| Crystal | System | Method | Remark | Result |
|---|---|---|---|---|
| single gas-phase pair of neutral Ge and Sb atoms | ΔE = E_pair − ΣE_atom, lowest electronic state identified | scalar-relativistic MP2 | not checked against measurements | interaction energy (0.8 Å apart) 481.2 eV; interaction energy (0.9 Å apart) 292.4 eV; interaction energy (1 Å apart) 179.1 eV; interaction energy (1.1 Å apart) 111.9 eV; interaction energy (1.2 Å apart) 71.19 eV; interaction energy (1.3 Å apart) 45.70 eV |
| single gas-phase pair of neutral Na and Cr atoms | ΔE = E_pair − ΣE_atom, lowest electronic state identified | scalar-relativistic CCSD(T) | not checked against measurements | interaction energy (1.6 Å apart) 4.724 eV; interaction energy (1.8 Å apart) 2.063 eV |